DFT results

crystal, symmetry, case, functional, result
C54-TiSi₂, -, "neutral vacancy on the Si sublattice (VSi), under +2.4% of biaxial strain in the (001) plane, 36-atom cell", DFT (PBE), DOS within ~0.4 eV of EF 0.461 states/eV per atom
Ta-W-Co compound TaWCo₆, P4/mmm, "Fe substituting for W (FeW), 1 in 4", DFT (r2SCAN), DOS within ~0.4 eV of EF 0.669 states/eV per atom; spin polarisation near the Fermi level -66.79 %; total spin magnetic moment of the cell 18.53 μB; largest local magnetic moment (spin contribution) 3.113 μB
CdI2-type FeI₂, -, "neutral H interstitial (Hᵢ), 24-atom cell", rev-vdW-DF2, DOS within ~0.4 eV of EF 0.690 states/eV per atom; spin polarisation near the Fermi level -19.21 %; total spin magnetic moment of the cell 0.403 μB; largest local magnetic moment (spin contribution) 3.343 μB
Al-Mo compound AlMo, P2/m, -, DFT (PBEsol), DOS within ~0.4 eV of EF 0.637 states/eV per atom